Calculated properties

* Co substituting for Si at the (114)[1-10] symmetric tilt grain boundary in C11b WSi2, one solute atom per 0.82 nm²: PBEsol (remark: not checked against measurements) segregation energy at the most stable site, relative to a substitutional site in bulk WSi2 (negative = favorable segregation) -2.68 eV
* Sb on the Si site at the coincidence interface between tetragonal WSi2(110) and N-terminated TiN(111), solute coverage 1 atom per 0.71 nm², 4:9 coincidence cell, 0.2° rotation, TiN strained 1.2% and 0.4%: RPBE (remark: not checked against measurements; an idealized interface, with no sites tried inside the TiN) segregation energy at the most stable site, relative to a substitutional site in bulk WSi2 (negative = favorable segregation) -1.82 eV